{"formula": "hydroxylated β-Ga2O3(010), with 5.8 terminal OH and 5.8 bridging OH per nm²", "case": "recoil ejection of H from the surface, one trajectory with 5.703 eV imparted along the outward normal to the topmost atom, H, held to the surface by 1 H-O bond, 1.37 nm² surface cell at 0 K", "xc": "r2SCAN molecular dynamics", "F_restoring on H at t = 1.79 fs [eV/Å]": 5.81, "F_restoring on H at t = 4.55 fs [eV/Å]": 2.25, "F_restoring on H at t = 9.21 fs [eV/Å]": 0.60, "F_restoring on H at t = 15.95 fs [eV/Å]": 0.15, "F_restoring on H at t = 23.96 fs [eV/Å]": 0.02}